[r²SCAN+rVV10] clean (110) facet of Mo, MoO2Br2 adsorbed on a full inhibitor layer of butanethiol (bound by BuSH → C4H9S* + ½ H2; 5.9 per nm²), 1.54 nm² surface unit cell (remark: it binds more strongly between the inhibitors; the adsorbed precursor is ionized, so this holds only at about one per cell): shortest Mo–H distance between the molecule and an inhibitor (Mo in the molecule, H in the inhibitor) = 3.07 Å, elevation of the precursor's Mo above the highest non-hydrogen atom of the undisturbed layer = 2.9 Å, Bader charge of the adsorbate = -0.45 e
[r²SCAN+rVV10] clean (110) facet of W, MoO2Br2 adsorbed on a full inhibitor layer of butanethiol (bound by BuSH → C4H9S* + ½ H2; 6.1 per nm²), 1.48 nm² surface unit cell (remark: the adsorbed precursor is ionized, so this holds only at about one per cell): shortest Mo–H distance between the molecule and an inhibitor (Mo in the molecule, H in the inhibitor) = 3.16 Å, elevation of the precursor's Mo above the highest non-hydrogen atom of the undisturbed layer = 3.1 Å, Bader charge of the adsorbate = -0.44 e
[r²SCAN+rVV10] clean TiN(100), MoO2Cl2 adsorbed on a full inhibitor layer of hexanethiol (bound by HexSH → C6H13S* + ½ H2; 5.6 per nm²), 1.78 nm² surface unit cell (remark: its electronic state is in doubt): shortest Mo–H distance between the molecule and an inhibitor (Mo in the molecule, H in the inhibitor) = 2.96 Å, elevation of the precursor's Mo above the highest non-hydrogen atom of the undisturbed layer = 3.1 Å
[r²SCAN+rVV10] uncovered cubic TaN(100) in a distorted form, MoO2Cl2 adsorbed on a full inhibitor layer of aniline (bound by aniline → C6H6N* + ½ H2; 3.9 per nm²), 1.54 nm² surface unit cell (remark: the adsorbed precursor is ionized, so this holds only at about one per cell; the ideal slab's distortion is peculiar to this cell): shortest Mo–H distance between the molecule and an inhibitor (Mo in the molecule, H in the inhibitor) = 2.99 Å, elevation of the precursor's Mo above the highest non-hydrogen atom of the undisturbed layer = 0.9 Å, Bader charge of the adsorbate = -0.85 e